Simulation summary

- Cu2IrGa (P4/mmm, No. 123): DFT-PBEsol softest optical mode frequency at q = 0 (negative if unstable) 133.4 1/cm